- R-3m CdCl2(0001) on R-3m RbHoSe2(10-14): r2SCAN+rVV10 work of separation 0.208 J/m2, shortest distance across the interface 3.32 Å, interface dipole barrier -0.0602 eV
- interface between Ta(110) and corundum-type Al2O3(11−20): r2SCAN+rVV10 equilibrium interface separation deq 1.54 Å